Simulation summary

wz-AlN with a cation-site Gd concentration of 33.3%, (0001) thin film under -2% biaxial strain, one quasirandom Al₃₂Gd₁₆N₄₈ supercell
functional: LDA
remark: not checked against measurements
static permittivity perpendicular to c (at fixed strain): 11.33
static permittivity along c (at fixed strain): 13.15